DFT results

With r²SCAN+rVV10, we obtain for CuAu-type In0.5Ga0.5As a mean Bader basin volume V_Bader of In of 22.8 Å^3, a mean Bader basin volume V_Bader of Ga of 17.1 Å^3 and a mean Bader basin volume V_Bader of As of 30.5 Å^3.
With r2SCAN meta-GGA, we obtain for MgPtAl3 (P21/m) a mean Bader basin volume V_Bader of Mg of 7.8 Å^3, a mean Bader basin volume V_Bader of Pt of 38.8 Å^3 and a mean Bader basin volume V_Bader of Al of 13.9 Å^3.
With r²SCAN+rVV10, we obtain for Rb2InHCl6 (Cm) a mean Bader basin volume V_Bader of Rb of 28.6 Å^3, a mean Bader basin volume V_Bader of In of 14.3 Å^3, a mean Bader basin volume V_Bader of H of 3.9 Å^3 and a mean Bader basin volume V_Bader of Cl of 31.9 Å^3.
Calculations on MnRh6Cu (P4/mmm) with r2SCAN meta-GGA yield a mean Bader basin volume V_Bader of Mn of 9.7 Å^3, a mean Bader basin volume V_Bader of Rh of 14.6 Å^3 and a mean Bader basin volume V_Bader of Cu of 10.4 Å^3.
Calculations on ScNiCuSn (F-43m) with r2SCAN meta-GGA yield a mean Bader basin volume V_Bader of Sc of 10.5 Å^3, a mean Bader basin volume V_Bader of Ni of 15.9 Å^3, a mean Bader basin volume V_Bader of Cu of 14.8 Å^3 and a mean Bader basin volume V_Bader of Sn of 20.6 Å^3.
Calculations on ScHf2TiP4 (P2/m) with r2SCAN meta-GGA yield a mean Bader basin volume V_Bader of Sc of 10.2 Å^3, a mean Bader basin volume V_Bader of Hf of 13.1 Å^3, a mean Bader basin volume V_Bader of Ti of 10.3 Å^3 and a mean Bader basin volume V_Bader of P of 23.3 Å^3.
Calculations on CaPd3 (Pm-3m) with r2SCAN meta-GGA yield a mean Bader basin volume V_Bader of Ca of 11.3 Å^3 and a mean Bader basin volume V_Bader of Pd of 19.0 Å^3.
Calculations on NbVGaC (P63mc) with r2SCAN meta-GGA yield a mean Bader basin volume V_Bader of Nb of 13.5 Å^3, a mean Bader basin volume V_Bader of V of 9.6 Å^3, a mean Bader basin volume V_Bader of Ga of 18.6 Å^3 and a mean Bader basin volume V_Bader of C of 10.9 Å^3.
With r2SCAN meta-GGA, we obtain for LaY3Rh4 (R-3m) a mean Bader basin volume V_Bader of La of 20.1 Å^3, a mean Bader basin volume V_Bader of Y of 14.8 Å^3 and a mean Bader basin volume V_Bader of Rh of 25.3 Å^3.
Calculations on Bi3Ir3O11 (Pn-3) with r2SCAN meta-GGA yield a mean Bader basin volume V_Bader of Bi of 17.1 Å^3, a mean Bader basin volume V_Bader of Ir of 11.7 Å^3 and a mean Bader basin volume V_Bader of O of 11.0 Å^3.
With r2SCAN meta-GGA, we obtain for Ba2PdPt3Zn4 (P-4m2) a mean Bader basin volume V_Bader of Ba of 24.2 Å^3, a mean Bader basin volume V_Bader of Pd of 20.9 Å^3, a mean Bader basin volume V_Bader of Pt of 26.5 Å^3 and a mean Bader basin volume V_Bader of Zn of 14.5 Å^3.
With r2SCAN meta-GGA, we obtain for Sc6RuPd5 (Cmmm) a mean Bader basin volume V_Bader of Sc of 10.7 Å^3, a mean Bader basin volume V_Bader of Ru of 25.2 Å^3 and a mean Bader basin volume V_Bader of Pd of 24.2 Å^3.
With r2SCAN meta-GGA, we obtain for NbFeRuGa (F-43m) a mean Bader basin volume V_Bader of Nb of 12.7 Å^3, a mean Bader basin volume V_Bader of Fe of 12.7 Å^3, a mean Bader basin volume V_Bader of Ru of 17.4 Å^3 and a mean Bader basin volume V_Bader of Ga of 12.4 Å^3.
Calculations on MnCr2V3(PO4)6 (P1) with r²SCAN+U yield a mean Bader basin volume V_Bader of Mn of 9.8 Å^3, a mean Bader basin volume V_Bader of Cr of 8.8 Å^3, a mean Bader basin volume V_Bader of V of 7.5 Å^3, a mean Bader basin volume V_Bader of P of 2.8 Å^3 and a mean Bader basin volume V_Bader of O of 14.7 Å^3.
With r2SCAN meta-GGA, we obtain for NaBa4Re3O12 (Im-3m) a mean Bader basin volume V_Bader of Na of 6.6 Å^3, a mean Bader basin volume V_Bader of Ba of 21.3 Å^3, a mean Bader basin volume V_Bader of Re of 10.2 Å^3 and a mean Bader basin volume V_Bader of O of 12.3 Å^3.
With r²SCAN+rVV10, we obtain for Sr2BiGaS5 (Cmc21) a mean Bader basin volume V_Bader of Sr of 18.6 Å^3, a mean Bader basin volume V_Bader of Bi of 21.8 Å^3, a mean Bader basin volume V_Bader of Ga of 12.5 Å^3 and a mean Bader basin volume V_Bader of S of 29.3 Å^3.
Calculations on orthorhombic Ca3Mn2O7 (Cmc21) with r²SCAN+U yield a mean Bader basin volume V_Bader of Ca of 11.3 Å^3, a mean Bader basin volume V_Bader of Mn of 6.5 Å^3 and a mean Bader basin volume V_Bader of O of 12.3 Å^3.
With r²SCAN+rVV10, we obtain for InSnICl2 (P1) a mean Bader basin volume V_Bader of In of 32.8 Å^3, a mean Bader basin volume V_Bader of Sn of 24.9 Å^3, a mean Bader basin volume V_Bader of I of 48.4 Å^3 and a mean Bader basin volume V_Bader of Cl of 30.8 Å^3.
Calculations on BaNi2Ga2 (Fddd) with r2SCAN meta-GGA yield a mean Bader basin volume V_Bader of Ba of 26.4 Å^3, a mean Bader basin volume V_Bader of Ni of 17.4 Å^3 and a mean Bader basin volume V_Bader of Ga of 20.0 Å^3.
Calculations on Y4Si3S12 (P21/c) with r2SCAN meta-GGA yield a mean Bader basin volume V_Bader of Y of 15.0 Å^3, a mean Bader basin volume V_Bader of Si of 5.3 Å^3 and a mean Bader basin volume V_Bader of S of 30.1 Å^3.
Calculations on Sr3AlSbO7 (I4mm) with r2SCAN meta-GGA yield a mean Bader basin volume V_Bader of Sr of 16.2 Å^3, a mean Bader basin volume V_Bader of Al of 3.5 Å^3, a mean Bader basin volume V_Bader of Sb of 8.2 Å^3 and a mean Bader basin volume V_Bader of O of 13.9 Å^3.
Calculations on LaSe2F (Pm) with r²SCAN+rVV10 yield a mean Bader basin volume V_Bader of La of 20.0 Å^3, a mean Bader basin volume V_Bader of Se of 33.5 Å^3 and a mean Bader basin volume V_Bader of F of 13.3 Å^3.
With r2SCAN meta-GGA, we obtain for Y2NiGa8 (P4/mmm) a mean Bader basin volume V_Bader of Y of 14.9 Å^3, a mean Bader basin volume V_Bader of Ni of 14.2 Å^3 and a mean Bader basin volume V_Bader of Ga of 19.0 Å^3.
Calculations on CrVSe3 (R-3) with r2SCAN meta-GGA yield a mean Bader basin volume V_Bader of Cr of 10.8 Å^3, a mean Bader basin volume V_Bader of V of 10.6 Å^3 and a mean Bader basin volume V_Bader of Se of 26.5 Å^3.